DFT results

formula, symmetry, functional, result
Y2AgZn5, Cmcm, r²SCAN, Y 4d partial density of states at the Fermi level per eV per Y atom 1.03; Ag 4d partial density of states at the Fermi level per eV per Ag atom 0.053; Zn 3d partial density of states at the Fermi level per eV per Zn atom 0.009
La2Pd5Sb3, Cmc2_1, r²SCAN, (ρλ)_max (worst transport axis) 78.2 ×10⁻¹⁶ Ω m²